{"compound": "amorphous In-Ga-Zn oxide (In:Ga:Zn = 5:1:3)", "system": "O atom (bonded to 1 Ga and 2 Zn at 1.84 to 1.98 Å), defect-free, quenched sample 4", "method": "r2SCAN meta-GGA", "remark": "such values missed their lab check; a learned potential made the glass", "quadrupole coupling C_Q of ¹⁷O [MHz]": 4.53, "field-gradient asymmetry η": 0.85}
{"compound": "a-Ga₂O₃", "system": "O atom (bonded to 3 Ga; 3.84 Å from the defect) at interstitial H (charge -1; as a hydroxyl; nearest metals Ga at 2.4 Å, Ga at 2.4 Å, Ga at 2.8 Å, Ga at 3.2 Å and Ga at 3.4 Å)", "method": "HSE06 on r2SCAN geometries", "remark": "such values missed their lab check; a learned potential made the glass; metals trap two of the electrons, and in HSE06 such forms are almost never as stable as charge +1; includes a lasting rearrangement of the glass", "quadrupole coupling C_Q of ¹⁷O [MHz]": 4.93}
{"compound": "non-crystalline InGaZnO₄ formed by cooling at 3 kelvin per picosecond", "system": "O atom (bonded to 1 In, 1 Ga and 1 Zn; 3.87 Å from the defect) at an O vacancy (charge +2; the missing O was bonded to 1 In, 1 Ga and 1 Zn; nearest metals Zn at 2.3 Å, Zn at 2.8 Å, Ga at 3.0 Å, Ga at 3.0 Å and In at 3.2 Å)", "method": "LAK on r2SCAN geometries", "remark": "such values missed their lab check; a learned potential made the glass", "quadrupole coupling C_Q of ¹⁷O [MHz]": 5.36}
{"compound": "amorphous In-Zn oxide (In:Zn = 1:1)", "system": "O atom (bonded to 4 In; 3.77 Å from the defect) at interstitial H (charge -1; as H on metal; nearest metals Zn at 1.7 Å, Zn at 1.8 Å, In at 2.8 Å, Zn at 2.9 Å and Zn at 3.1 Å)", "method": "HSE06 on r2SCAN geometries", "remark": "such values missed their lab check; a learned potential made the glass; usually not the lowest form at this charge", "quadrupole coupling C_Q of ¹⁷O [MHz]": 1.47}
{"compound": "amorphous In-Ga oxide (In:Ga = 1:5)", "system": "O atom (bonded to 2 In and 1 Ga; 3.69 Å from the defect) at an O vacancy (charge +2; the missing O was bonded to 1 In and 3 Ga; nearest metals In at 2.0 Å, Ga at 2.2 Å, Ga at 2.4 Å, Ga at 2.8 Å and Ga at 3.3 Å)", "method": "r2SCAN meta-GGA", "remark": "such values missed their lab check; a learned potential made the glass; includes a lasting rearrangement of the glass", "quadrupole coupling C_Q of ¹⁷O [MHz]": 4.02, "field-gradient asymmetry η": 0.52}
{"compound": "amorphous In-Ga-Zn oxide (In:Ga:Zn = 1:1:2)", "system": "O atom (bonded to 4 Zn; 2.43 Å from the defect) at an O vacancy (charge +2; the missing O was bonded to 1 In, 1 Ga and 2 Zn; nearest metals Zn at 1.8 Å, In at 2.3 Å, Zn at 2.5 Å, Zn at 3.0 Å and Ga at 3.1 Å)", "method": "LAK on r2SCAN geometries", "remark": "such values missed their lab check; a learned potential made the glass; includes a lasting rearrangement of the glass", "quadrupole coupling C_Q of ¹⁷O [MHz]": 2.67}
{"compound": "amorphous 2:1:2 indium-gallium-zinc oxide", "system": "O atom (bonded to 3 In and 1 Zn; 3.06 Å from the defect) at an O vacancy holding one H (charge -1; as H on metal; the missing O was bonded to 3 In; nearest metals In at 2.1 Å, In at 2.1 Å, In at 2.2 Å, Ga at 3.3 Å and In at 3.3 Å)", "method": "HSE06 on r2SCAN geometries", "remark": "such values missed their lab check; a learned potential made the glass; metals trap two of the electrons, and in HSE06 such forms are almost never as stable as charge +1", "quadrupole coupling C_Q of ¹⁷O [MHz]": 1.96}
{"compound": "amorphous 1:3:6 indium-gallium-zinc oxide", "system": "O atom (bonded to 1 Ga and 2 Zn; 3.22 Å from the defect) at an O vacancy (charge +2; the missing O was bonded to 2 Ga and 2 Zn; nearest metals Zn at 2.4 Å, Ga at 2.4 Å, Zn at 2.5 Å, Ga at 3.0 Å and Zn at 3.1 Å)", "method": "r2SCAN meta-GGA", "remark": "such values missed their lab check; a learned potential made the glass", "quadrupole coupling C_Q of ¹⁷O [MHz]": 4.92, "field-gradient asymmetry η": 0.58}
{"compound": "non-crystalline In-Ga oxide of metal composition In:Ga = 3:1", "system": "O atom (bonded to 4 In; 3.05 Å from the defect) (the higher in coupling of 2 such) at an O vacancy holding two H (charge +2; as one H on metal and a hydroxyl; the missing O was bonded to 3 In; nearest metals In at 1.8 Å, In at 2.2 Å, In at 2.3 Å, In at 3.7 Å and In at 3.7 Å)", "method": "r2SCAN meta-GGA", "remark": "such values missed their lab check; a learned potential made the glass", "quadrupole coupling C_Q of ¹⁷O [MHz]": 2.48, "field-gradient asymmetry η": 0.83}
{"compound": "amorphous In-Ga-Zn oxide (In:Ga:Zn = 3:1:1)", "system": "O atom (bonded to 1 In and 2 Ga; 2.94 Å from the defect) at an O vacancy holding one H (charge +1; as H on metal; the missing O was bonded to 3 In; nearest metals In at 2.0 Å, In at 2.1 Å, In at 2.2 Å, In at 3.2 Å and Ga at 3.6 Å)", "method": "r2SCAN meta-GGA", "remark": "such values missed their lab check; a learned potential made the glass", "quadrupole coupling C_Q of ¹⁷O [MHz]": 4.28, "field-gradient asymmetry η": 0.42}
{"compound": "amorphous In-Ga-Zn oxide (In:Ga:Zn = 4:2:3)", "system": "O atom (bonded to 3 In and 1 Ga; 3.86 Å from the defect) at interstitial H (charge -1; as H on metal; nearest metals In at 1.8 Å, In at 2.2 Å, Zn at 2.4 Å, In at 2.5 Å and In at 3.1 Å)", "method": "LAK on r2SCAN geometries", "remark": "such values missed their lab check; a learned potential made the glass; usually not the lowest form at this charge", "quadrupole coupling C_Q of ¹⁷O [MHz]": 1.45}
{"compound": "amorphous 3:2:1 indium-gallium-zinc oxide", "system": "O atom (bonded to 1 In and 2 Ga; 2.59 Å from the defect) at an O vacancy holding one H (charge -1; as H on metal; the missing O was bonded to 3 In and 1 Ga; nearest metals Ga at 2.0 Å, In at 2.3 Å, In at 2.3 Å, In at 2.8 Å and Zn at 3.5 Å)", "method": "HSE06 on r2SCAN geometries", "remark": "such values missed their lab check; a learned potential made the glass; it may ionize in a larger cell; metals trap two of the electrons, and in HSE06 such forms are almost never as stable as charge +1; includes a lasting rearrangement of the glass; the sign means little, as η is near 1", "quadrupole coupling C_Q of ¹⁷O [MHz]": 4.67}